DFT results

| formula | space group | case | functional | remark | electronic DOS in a window of about ±0.2 eV centered on the Fermi energy [states/eV per atom] |
|---|---|---|---|---|---|
| Li1 O4 Ti2(010) | Imm2, No. 44 | film 10.0 angstroms in thickness | GGA-PBEsol | doubtful | 0.118 |